Simulation summary

Compound & Space group & Case & Functional & Remark & Result & expt. \\
\hline
FrRbAg2TeSe & C2/m & - & HISS & - & atomic volume 34 Å³/atom & - \\
Mg2RbCsAs2 & P4mm, No. 99 & - & r²SCAN & - & formation energy per atom -0.8 eV/atom & - \\
CuWTa2 & Fm-3m, No. 225 & - & r²SCAN & - & unit-cell parameter a 6.361 angstrom; calculated density 15.72 g/cm^3; mean distance to the closest neighbouring atom 2.755 angstrom & - \\
Co5Ag2 & I4/mmm, No. 139 & - & r²SCAN & doubtful: it relaxed to a cell whose proportions differ from the given one's by over 8% & transverse acoustic velocity vT in polycrystalline form 2.553 km/s; θD^el 363.8 K & - \\
InTi3Si2 & P4/mmm, No. 123 & - & r²SCAN & - & mean density of states in a window of roughly ±0.2 eV centred on EF 0.580 states/eV per atom; isotropically averaged Drude plasma energy 3.954 eV; in-plane Drude plasma frequency 4.483 eV; Drude plasma energy ħω_p along the c axis 2.586 eV; directionally averaged resistivity–mean free path product 13.94 10⁻¹⁶ Ω m²; ab-plane ρ × λ 10.79 10⁻¹⁶ Ω m² & - \\
wurtzite InSb & - & under biaxial strain of -4.5% in the (0001) plane, other dimensions fixed & WC & - & computed E_gap 0.0 eV & unstrained InSb (sphalerite, F-43m): band gap 0.17 eV (300 K, direct) \\
Zn6MgSe6Te & R3m, No. 160 & - & HISS & - & computed lowest direct bandgap 1.671 eV & - \\
LuInAl2O6 & P-3m1 & - & HSE & - & formation energy per atom -2.9 eV/atom & - \\
PdSe2Br2Cl4 & P-1, No. 2 & - & r²SCAN+D3(BJ) & - & computed lowest direct bandgap 1.882 eV & - \\
hexagonal perovskite Ta4Ba5O15 & - & - & HSE & - & computed E_gap 4.5 eV & band gap 4.06 eV (undoped) \\
Ge5Si3 & Cm, No. 8 & +1% isotropic strain within the (010) plane & GFN1-xTB (tight binding) & - & E(ε) − E(0) 2.065 meV atom⁻¹; ⟨σ∥⟩ (tension positive) 1.397 GPa & - \\
RhIrBaO6 & P312, No. 149 & - & GGA-PBEsol & without LO-TO splitting & top zone-centre optical mode 679 1/cm & - \\
MgIn2HfO6 & R3 & - & GGA-PBEsol & - & Hill shear modulus 68.73 GPa; E_VRH 180.3 GPa; elastic tensor component C11 277.7 GPa; elastic tensor component C12 136.3 GPa; elastic tensor component C13 101.2 GPa; elastic tensor component C33 220.6 GPa & - \\
MgCdBaTe3 & Cmcm, No. 63 & - & PET-MAD-S 1.6 (machine-learned potential) & - & formation energy per atom -1.2 eV/atom & - \\
AuPt2Mg3 & P4/mmm, No. 123 & -1.5% isotropic strain within the (110) plane & LDA & - & mean density of states in a window of roughly ±0.2 eV centred on EF 0.247 states/eV per atom & - \\
WHfK2O6 & Fm-3m, No. 225 & - & PET-OMAD-S (machine-learned potential) & without LO-TO splitting & top zone-centre optical mode 901 1/cm & - \\